4H-SiC, (O_C–Al_Si) defect complex, 4H polytype, charge 0, spin 1/2, on the hexagonal site of C and the quasi-cubic site of Si, about C1 symmetry, nucleus: Si with 4 C at 1.87 to 1.89 Å, 2.9 Å from the atom with the most spin, the highest in isotropic coupling's size of 3 such; hybrid DFT (HSE06) (remark: the isotropic part lacks core polarization); A_iso(²⁹Si): -40.5 MHz; anisotropic HF interaction constant b for ²⁹Si (defined by A∥ = a + 2b): -2.24 MHz
α-cristobalite SiO2(101) with 4.9 single silanols per nm², O atom (in C4H13N2O3Si; bonded to H and O; accepting an H bond from O, donating an H bond to O) of the adsorbed product of the step O-SiH(NMe2)2* + O3 → O-SiH(NMe2)(NMeCH2-OOOH)* (earlier: SiH(NMe2)3 binds at O-H and loses NMe2 as HNMe2), coverage 0.61 per nm²; HSE06 ΔSCF on r2SCAN+rVV10 geometries (remark: its lab check passed, but had no case like this; the product may have lower forms; less sure, as electrons probably drifted into a level that the hole pulls down); EB(O 1s) (adsorbate-free surface E_vac = 0, calibrated to one experimental line): 539.58 eV; O 1s core-level shift with respect to the substrate line: 1.62 eV
near-interface H interstitial in the o-HfO₂(100)/a-SiO₂ stack, 1.5 Å into the amorphous SiO2 from interface 2, bonded to 1 O at charge +1, bonded to 1 Hf + 1 Si at charge -1, Fermi level at the VBM of orthorhombic HfO2, against H2 molecules; hybrid DFT (HSE06) (remark: one site in one model; not checked against measurements); E^f (q = +1): -4.30 eV
Ru (P6₃/mmc), pair of off-center substitutional Cl atoms on Ru sites, 96-site supercell, 4.21 Å apart, on lattice sites 4.27 Å apart, sharing no host neighbours, each Cl beside 3 Ru; RPBE on rescaled r2SCAN geometries (remark: the same calculation in r2SCAN missed its lab check on indium's pairs in Cu and Ag; may include binding to the vacancy beside Cl); binding energy Eb (positive values indicate an attractive interaction): 0.038 eV
a-In₂O₃, In atom (bonded to 5 O; 2.73 Å from the defect) at an O vacancy holding two H (charge +2; as one H on metal and a hydroxyl; the missing O was bonded to 3 In; nearest metals In at 2.2 Å, In at 2.3 Å, In at 2.4 Å, In at 3.2 Å and In at 3.2 Å); LAK on r2SCAN geometries (remark: such values missed their lab check, which had only other elements; a learned potential made the glass); ¹¹⁵In nuclear quadrupole coupling constant (C_Q): -142 MHz
amorphous In-Zn oxide (In:Zn = 5:1), O atom (neighbours Zn at 1.85 Å (which has 4 O), In at 2.04 Å (5 O), In at 2.04 Å (6 O)), defect-free, quenched sample 4, 1 eV broadening, energy scale calibrated to ZnO's measured peak; LAK with a full core hole on r2SCAN geometries (remark: such values missed their lab check; a learned potential made the glass); O K-edge absorption onset at a cross section of 0.25 Mb: 531.58 eV; E_centroid (O K-edge XAS, 528–548 eV): 538.53 eV; 1st peak energy in O K-XANES (of 3 peaks): 533.8 eV; O K-edge photoabsorption peak location (no. 2 of 3): 535.2 eV; O K-edge XAS peak energy E_peak (3rd of 3): 539.1 eV
unsupported (100) thin film of fluorite-structured CeO₂ (Fm-3m) with 6 cation layers, with 3 HF taken up on each face per 29 Å² cell; r2SCAN+rVV10 (remark: not checked against measurements; some molecules are loosely bound and turn easily; sensitive to the arrangement of H); size of the vacuum-level shift from one face to the other: 0.00 eV; ionisation energy change ΔIE from the bare film (bulk band-edge reference, two-face average): 0.12 eV
the reaction Ir(EtCp)(cod)* → Ir(cyclo[CCH2CH2CHCHCH2CH2CH])(EtCp)* + H* on Ir(211) precovered with 7.7 O per nm², 1.82 nm² cell, cod: 1,5-cyclooctadiene; harmonic transition-state theory on r2SCAN+rVV10//rev-vdW-DF2 (remark: the same calculation in rev-vdW-DF2 missed its lab check on clean surfaces' barriers; the barrier may be too high, as the path starts above the reactants' lowest state; any barrier to entering the layer is left out; may be too fast, as any rise to the separated fragments isn't counted); log10 of the reactive uptake coefficient at 300 °C, excluding site blocking by the layer: 0.0
MeOH adsorbed on bare anatase TiO2(001), coverage 0.78 per nm², intact; r2SCAN+rVV10 (remark: the real surface's reconstruction is left out; the surface is metastable, as it has a lower form; at best metastable, as a reacted form is lower in r2SCAN+rVV10); adsorption energy, negative when adsorption is favourable: -1.11 eV
monoclinic HfO₂ (P2₁/c), (Ta_Hf–Ba_Hf) defect complex, net spin 0 μB at charge -1 and 1 μB at charge -2; hybrid DFT (HSE06); E(-1/-2) - E_VBM: 5.00 eV; E_CBM - E(-1/-2): 0.72 eV
H-terminated Si(110) (one H per surface Si atom), etch step (*Si)SiCl3 → *SiCl + SiCl2(g) (SiCl2 leaving; once the site has reacted with 2 HCl), 1.25 nm² cell; RPBE//r2SCAN+rVV10 (remark: not checked against measurements; may include the relief of strain in an etched pit; other bonds change too); reaction energy to the adsorbed products, before desorption: -1.30 eV
amorphous 5:1:3 indium-gallium-zinc oxide, O atom (bonded to 2 In and 2 Zn at 1.98 to 2.35 Å), defect-free, quenched sample 5; LAK on r2SCAN geometries (remark: such values missed their lab check; a learned potential made the glass); ¹⁷O C_Q: 2.64 MHz
BN (F4̄3m), (Hᵢ–V_N) defect complex, charge +1, spin 1/2, about C3v symmetry, nucleus: B with 4 N at 1.55 to 1.56 Å, 3.51 Å from the atom with the most spin, mean of 3 alike; hybrid DFT (HSE06) (remark: in a test radical the isotropic part was over 25% off the all-electron value); a_iso(¹¹B): 6.68 MHz; axial part b of the boron-11 hyperfine tensor (where A∥ = a + 2b): 0.99 MHz
amorphous 3:1:2 indium-gallium-zinc oxide, O atom (bonded to 3 In and 1 Zn; 3.91 Å from the defect) at interstitial H (charge +1; as a hydroxyl; nearest metals In at 2.4 Å, In at 2.4 Å, Ga at 2.4 Å, Zn at 2.6 Å and Zn at 3.2 Å); DFT (r2SCAN) (remark: such values missed their lab check; a learned potential made the glass); ¹⁷O C_Q: -2.10 MHz; η (EFG): 0.79
bixbyite Sc₂O₃, vanadium substituting for Sc, on the 24d site with 6 O neighbours at a mean 2.12 Å; DD-RSH-CAM (remark: this method missed its lab check on levels); 300 K emission peak width (FWHM) for capture of a CBM electron by the +1 charge state: 0.84 eV
inward diffusion of Cl at the Si-terminated C54-TiSi2(111) surface, axes a < b < c, 1.5 Cl atoms/nm², from its most stable site on the surface to that 2.15 to 4.3 Å deep; BEEF-vdW on rescaled rev-vdW-DF2 geometries (remark: not checked against measurements; the clean surface is partly reconstructed; the saddle leads to a state with a displaced host atom); energy barrier for the entire pathway, neglecting zero-point vibrational energy: 5.29 eV